First-principles data

Q: What does r²SCAN give for Ca3 Co4 Sn13 (Pm-3n)?
A: The partial DOS of Ca 3d states at EF per eV and Ca atom is 0.27, the partial DOS of Co 3d states at EF per eV and Co atom is 0.70, the partial DOS of Sn 5s states at EF per eV and Sn atom is 0.080 and the partial DOS of Sn 5p states at EF per eV and Sn atom is 0.42.

Q: What does r2SCAN+U+rVV10 give for Cr1 F4 In1 (C2/m)?
A: The electron effective mass m* is 7.40 mₑ.

Task: estimate the r²SCAN result for Co3 Ni2 Pt2 (C2/m).
Answer: ρλ along the worst axis 10.3 ×10⁻¹⁶ Ω m² and current spin polarization 48 %

Task: estimate the r2SCAN+U result for Ni1 O8 P2 Sr1 (C2/m).
Answer: bulk elastic modulus 85 GPa